elemental silicon, fluorine at an interstitial site complexed with a zinc substitutional, charge state 0, total spin 1/2, point group approx. Cs by r²SCAN on HSE06 geometries → net spin on all the F atoms 0.02 electrons, net spin on all the Si atoms 0.87 electrons, net spin on all the Zn atoms 0.12 electrons